Calculated properties

Fe<sub>6</sub>Ga (0001) [R-3m, no. 166], t<sub>film</sub> = 11.4 Å | PBEsol+DMFT | largest long-lived d-shell local moment in the paramagnetic state: 2.726 Bohr magnetons | largest instantaneous d-shell moment m<sub>inst</sub>: 2.867 Bohr magnetons
Hf<sub>5</sub>Zr<sub>7</sub>Fe<sub>2</sub>Ni<sub>2</sub> [C2, no. 5] | PBEsol+DMFT | largest long-lived d-shell local moment in the paramagnetic state: 0.478 Bohr magnetons | largest instantaneous d-shell moment m<sub>inst</sub>: 1.767 Bohr magnetons | quasi-particle mass in units of the bare band mass: 1.192
TiGaO<sub>3</sub> [R3c, no. 161] | PBEsol+DMFT | largest long-lived d-shell local moment in the paramagnetic state: 0.958 Bohr magnetons | largest instantaneous d-shell moment m<sub>inst</sub>: 1.313 Bohr magnetons
Ag2V3S6Te [P-62m], (10-10) surface, 4.7 Å film | PBEsol+DMFT | largest long-lived d-shell local moment in the paramagnetic state: 0.363 Bohr magnetons | largest instantaneous d-shell moment m<sub>inst</sub>: 1.806 Bohr magnetons | quasi-particle mass in units of the bare band mass: 1.285
CrMnSe<sub>4</sub>, atomically thin sheet | PBEsol+DMFT | largest long-lived d-shell local moment in the paramagnetic state: 3.070 Bohr magnetons | largest instantaneous d-shell moment m<sub>inst</sub>: 3.316 Bohr magnetons
VMoO<sub>5</sub> (vanadyl molybdate) [Cm, no. 8], (010) surface, t<sub>film</sub> = 5.6 Å | PBEsol+DMFT | largest long-lived d-shell local moment in the paramagnetic state: 0.278 Bohr magnetons | largest instantaneous d-shell moment m<sub>inst</sub>: 1.583 Bohr magnetons | quasi-particle mass in units of the bare band mass: 1.444
Fe<sub>2</sub>Al [I4/mmm, no. 139] | PBEsol+DMFT | largest long-lived d-shell local moment in the paramagnetic state: 1.445 Bohr magnetons | largest instantaneous d-shell moment m<sub>inst</sub>: 2.165 Bohr magnetons | quasi-particle mass in units of the bare band mass: 3.695
CoPt<sub>3</sub>Ni<sub>2</sub>Al<sub>6</sub> [C2/m, no. 12], cadmium-on-aluminum substitution (next to 2 Co, 2 Ni and 4 Pt), substitution level 1/12 | PBEsol+DMFT (remark: not the ground state) | largest long-lived d-shell local moment in the paramagnetic state: 0.755 Bohr magnetons | largest instantaneous d-shell moment m<sub>inst</sub>: 1.470 Bohr magnetons
LiCa<sub>2</sub>RuO<sub>6</sub> [P2<sub>1</sub>/c, no. 14], neutral lithium vacancy, 40-atom supercell | PBEsol+DMFT | largest long-lived d-shell local moment in the paramagnetic state: 0.408 Bohr magnetons | largest instantaneous d-shell moment m<sub>inst</sub>: 1.729 Bohr magnetons
CuCoAs [P4/nmm, no. 129], tin-on-arsenic substitution, substitution level 1/8 | PBEsol+DMFT | largest long-lived d-shell local moment in the paramagnetic state: 0.220 Bohr magnetons | largest instantaneous d-shell moment m<sub>inst</sub>: 1.406 Bohr magnetons
CoPtNi3 [I4mm] | PBEsol+DMFT | largest long-lived d-shell local moment in the paramagnetic state: 1.369 Bohr magnetons | largest instantaneous d-shell moment m<sub>inst</sub>: 1.799 Bohr magnetons | quasi-particle mass in units of the bare band mass: 2.712
Ca<sub>2</sub>Rh<sub>3</sub>Pt [R-3m, no. 166] | PBEsol+DMFT | largest long-lived d-shell local moment in the paramagnetic state: 0.117 Bohr magnetons | largest instantaneous d-shell moment m<sub>inst</sub>: 1.169 Bohr magnetons